According to r²SCAN+rVV10, the etch step (*Si)2(*SiCl)SiCl + Cl2(g) → (*Si)(*SiCl)SiCl2 + *SiCl (Cl2 breaking the Si-Si back bond) on Si(100) 2×1 with both atoms of every dimer bearing one Cl (1.18 nm^2 surface supercell) has a length of the new Si-Cl bond in the product (shorter of two) of 2.08 Å and a length of the new Si-Cl bond in the product (longer of two) of 2.12 Å.
According to r²SCAN+rVV10, the etch step (*NH)2(*O)SiF + HCl(g) → (*NH)2SiClF + *OH (HCl breaking the Si-O back bond; NH in place of two of the site's O neighbours) on α-cristobalite SiO₂(101) surface with 4.9 single silanols/nm² (supercell cross-section 1.63 nm²) has a final-state length of the newly formed Si–Cl bond of 2.07 Å and a final-state length of the newly formed O–H bond of 0.97 Å.
At the r²SCAN+rVV10 level, the etch step (*N)2SiF2 + HCl(g) → (*N)SiClF2 + *NH (HCl breaking the Si-N back bond; once the site has reacted with 1 HF; the site also has a dative bond to *NH2) on β-Si3N4(0001) with 6.0 NH2 and 6.0 NH per nm² (1.50 nm² cell) shows a product-state length of the new Si-Cl bond of 2.47 Å and a product-state length of the new N-H bond of 1.02 Å.
According to r²SCAN+rVV10, the reaction Si-H* + HfCl4 → Si-Cl* + HfHCl3 on 4H-SiC(0001) surface with each outermost Si atom capped by a single H (simulation cell cross-section 0.98 nm²) (remark: on the hexagonally stacked one of this polytype's two terraces; other bonds change too) has a Si-Cl distance of the bond formed in the reaction, in the product geometry of 2.07 Å.